First-principles data

DFT-PBEsol predicts that a neutral Cu-on-Si antisite defect (CuSi) in Ba2CuGeSi2 (Fmmm) (24-atom supercell, elemental reference states) has an E_f of 1.43 eV.
r2SCAN+SOC predicts that Li substituting for Al in Ta3AlC2 (P63/mmc) (1 in 8) (remark: doubtful: it includes the strain energy of another functional's geometry) has a ΔE_sub of 1.50 eV.
PBEsol+D3(BJ)-ATM gives the calcium thiosilicate(001) surface (Fddd) (11.2 Å thick) a conduction band minimum below the vacuum level of 3.43 eV.
r2SCAN+rVV10 predicts that the (110) surface of MgZrN2 (I41/amd) (14.1 Å film) has a conduction band minimum below the vacuum level of 2.86 eV.
DFT-r2SCAN predicts that the TiVO4(001) surface (C2/m) (6.2 Å thick) has a maximum spin magnetic moment on a single atom of 0.728 μ_B.
DFT-r2SCAN gives Ti5Te (Cmmm) a density of states N(E) averaged over approximately E_F ± 0.4 eV of 1.146 states/eV per atom.
r2SCAN+D3(BJ) gives the neutral Br vacancy (VBr) in a sheet of Cu2SnBr6 (36 atoms per supercell) a conduction band minimum below the vacuum level of 5.62 eV.
DFT-HSE06 gives the Y3Au2Ga(110) surface (P4/mmm) (5.0 Å thick) (remark: doubtful: it includes the strain energy of another functional's geometry) a surface energy γ of 1.10 J/m2.
mTASK gives the neutral B vacancy (VB) (4-fold site) in IrB3 (P63/mmc) (32 atoms per supercell) a density of states N(E) averaged over approximately E_F ± 0.4 eV of 0.381 states/eV per atom.
OFR2 gives a neutral Al-on-Ir antisite defect (AlIr) in Ir2RhAl3 (P4/mmm) (24-atom supercell, elemental reference states) an E_f of 2.46 eV.
DFT-HSE06 gives Pd4Cu (I4/mmm) a calculated band gap of 0.00 eV.
SevenNet-l3i5 (machine-learned potential) gives a neutral Zn-on-Bi antisite defect (ZnBi) (4-fold site) in Ca2MgZnBi4 (I-4m2) (32-atom supercell, elemental reference states) an E_f of 0.59 eV.